Calculated properties

When cubic CdSe(110)/chalcopyrite CuInTe2(110) is calculated with r²SCAN+rVV10 with HSE06 band edges, the ΔE_v (CdSe relative to CuInTe2) is -1.01 eV.
When the hexagonal GaN(10-10)/rhombohedral Sr3P2O8(0001) interface is calculated with r²SCAN+rVV10, the interface separation energy is 0.85 J/m^2, the shortest interfacial contact distance is 1.98 Å and the interfacial dipole energy is 3.92 eV.
We ran r2SCAN on the Y3Ir–amorphous Al2O3 interface (remark: a learned potential made the glass; this method failed a lab check: effective work function on HfO₂) and found that its effective work function is 3.416 eV.
When Tl(0001) on a ZrO2(−111) (baddeleyite type) substrate is calculated with r²SCAN+rVV10 (remark: this method failed a lab check: a work of adhesion's change between two substrates), the work of interfacial separation per unit area is 0.50 J/m^2, the work of adhesion (capped at twice the metal surface energy) is 0.50 J/m^2 and the contact angle (CA) is 86 °.
When the tetragonal CuInSe2(110)/tetragonal InGaP2(100) [zincblende (110)] interface is calculated with r²SCAN+rVV10, the interface separation work (W_sep) is 1.46 J/m^2, the shortest interfacial contact distance is 2.21 Å and the dipole at the interface is -0.08 eV.
When the tetragonal HfSiS(001)/L21 Co2FeAl(100) interface is calculated with r²SCAN+rVV10, the interface separation energy is 2.06 J/m^2, the shortest interfacial contact distance is 2.09 Å and the contact potential difference Φ(HfSiS) − Φ(Co2FeAl) is 0.62 eV.
We ran r2SCAN on the c-BN(001)/TaB2 interface and found that its specific interface energy γ_i is 4.00 J/m^2.
We ran r²SCAN+rVV10 on the orthorhombic Sc2S3(001)/cubic Gd2O3(110) interface and found that its interface separation energy is 1.29 J/m^2, its shortest interfacial contact distance is 1.96 Å and its interfacial dipole energy is 1.93 eV.
We ran r²SCAN+rVV10 on I-4 ZnAl2Te4(100) on F-43m GaP(100) and found that its shortest interfacial contact distance is 2.26 Å.
We ran r²SCAN+rVV10 with HSE06 band edges on monolayer WSSe (S side down) on Mg(0001) (remark: this method failed a lab check: a barrier's change between two contacts, against spectra) and found that its Schottky barrier Φ_n is 0.339 eV and its Schottky barrier Φ_p is 1.591 eV.
When K(110) on LaAlO3(11−20) (rhombohedral perovskite structure) is calculated with r²SCAN+rVV10 (remark: this method failed a lab check: a work of adhesion's change between two substrates), the work of interfacial separation per unit area is 0.50 J/m^2, the work of adhesion (capped at twice the metal surface energy) is 0.26 J/m^2 and the contact angle (CA) is 0 °.
When the O-terminated diamond(100)/VSi2 interface is calculated with r²SCAN with HSE06 band edges (remark: this method failed its lab check), the Schottky barrier Φ_n is 3.09 eV and the Schottky barrier Φ_p is 2.21 eV.
When Sc substituting for Ni at the NiSi(101)/Si(111) interface (1.95 x 10^14 cm^-2) is calculated with HSE06 (remark: another sort of site lies lower; a lone dopant may differ; an idealized interface; the same calculation in r2SCAN failed its lab check), the segregation energy from bulk NiSi is -2.03 eV and the ΔSBH for electrons (doped − undoped) is -0.13 eV.
When Au(111) on a B-type pentoxide-structured Nb2O5(111) substrate is calculated with r²SCAN+rVV10 (remark: this method failed a lab check: a work of adhesion's change between two substrates), the work of interfacial separation per unit area is 0.49 J/m^2, the work of adhesion (capped at twice the metal surface energy) is 0.49 J/m^2 and the contact angle (CA) is 127 °.
When the C15 HfMo2(111)/hexagonal Al5C3N(0001) interface is calculated with r²SCAN+rVV10 with HSE06 band edges (remark: this method failed a lab check: a barrier's change between two metals on one substrate), the Schottky barrier Φ_n is 0.33 eV and the Schottky barrier Φ_p is 1.97 eV.
We ran r²SCAN+rVV10 on the cubic Ba3SnO(100)/orthorhombic V2MoO8(010) interface (remark: this method failed a lab check: work of separation) and found that its interface separation energy is 3.13 J/m^2.
We ran HSE06 + SOC on an Al0.9375Ga0.0625Sb/In0.25Al0.0625Ga0.6875As0.1875Sb0.8125 heterostructure, (001) orientation, at the in-plane lattice constant of InAs and found that its ΔE_c (In0.25Al0.0625Ga0.6875As0.1875Sb0.8125 relative to Al0.9375Ga0.0625Sb) is -0.633 eV, its ΔE_v (Al0.9375Ga0.0625Sb relative to In0.25Al0.0625Ga0.6875As0.1875Sb0.8125) is -0.330 eV, its calculated bandgap of Al0.9375Ga0.0625Sb is 1.387 eV and its calculated bandgap of In0.25Al0.0625Ga0.6875As0.1875Sb0.8125 is 0.424 eV.
We ran r²SCAN with HSE06 band edges on the O-terminated diamond(100)/Be interface (remark: this method failed its lab check) and found that its Schottky barrier Φ_n is 2.72 eV and its Schottky barrier Φ_p is 2.57 eV.
When the InGaP2(001)/CoAl interface is calculated with r²SCAN with HSE06 band edges (remark: this method failed a lab check: a barrier's change between two contacts on one III–V crystal; this method failed a lab check: a barrier's change between two nitrides or other such compounds on Si or Ge), the Schottky barrier Φ_n is 0.70 eV and the Schottky barrier Φ_p is 1.03 eV.
We ran r²SCAN+rVV10 on R-3m As(0001) on Fd-3m YPt2(111) and found that its interface separation energy is 1.70 J/m^2, its shortest interfacial contact distance is 2.37 Å and its contact potential difference Φ(As) − Φ(YPt2) is 0.45 eV.
We ran r2SCAN on amorphous Y0.7P0.3O1.1N0.47 on Si (remark: a learned potential made the glass; this method failed its lab check) and found that its dielectric film density is 4.379 g cm⁻³ and its optical dielectric constant of the insulator is 3.770.
When the γ′-Cu3Al(001)/orthorhombic GeAsSe(001) interface is calculated with r²SCAN+rVV10 with HSE06 band edges (remark: this method failed a lab check: a barrier's change between two metals on one substrate), the Schottky barrier Φ_n is 0.78 eV and the Schottky barrier Φ_p is 1.49 eV.
When the cubic SrMg(110)/cubic NiAl(110) interface is calculated with r²SCAN+rVV10, the interface separation energy is 1.98 J/m^2, the shortest interfacial contact distance is 2.82 Å and the contact potential difference Φ(SrMg) − Φ(NiAl) is -1.90 eV.
When Os(0001) on VB(101) (CrB structure) is calculated with r²SCAN+rVV10, the work of interfacial separation per unit area is 4.72 J/m^2, the work of adhesion (capped at twice the metal surface energy) is 4.72 J/m^2, the contact angle (CA) is 73 ° and the equilibrium interfacial distance d_0 is 1.60 Å.